Mg3CdZn2O6 (space group P3m1), Ni substituting for Zn (site 1 of 2), 1 in 6 by LAK (remark: doubtful: the moment doesn't fit the electron count, so bands are partly filled on this k-mesh) → net spin magnetic moment per cell 2.125 Bohr magnetons, maximum spin magnetic moment on a single atom 1.699 Bohr magnetons